Simulation summary

Crystal, Space group, System, Functional, Mean nearest-neighbour (NN) spacing [angstrom], z_max − z_min of the slab's atomic positions [angstrom], Minimum atomic pair distance r_min [angstrom]
In2TeSe, "P4/mmm, tetragonal", "(110) surface, 12.2 Å thick layer", GGA-PBE, 2.921, 10.09, 2.775